When the reaction Mg-O + NH3 → Mg-NH2 + H-O of one molecule with one Mg-O bond in CaMgSi2O6 with an amorphous structure (one 1.97 Å Mg–O bond selected for low product energy, attacked Mg with 4 O neighbours, leaving O with 1 Si and 2 Mg neighbours at 112° and 125° to the bond) is calculated with r2SCAN+rVV10 (remark: a learned potential made the glass; other bonds change too), the ZPE correction to the energy of the reactant complex (relative to the isolated molecule and pristine glass) is 0.15 eV.